{"compound": "Al₂VO₄", "space_group": "Imma, no. 74", "method": "r2SCAN+U", "magnetic moment per atom [μB per atom]": 0.00}
{"compound": "MnBe3", "space_group": "P-4m2", "method": "r2SCAN", "bulk modulus K [GPa]": 115}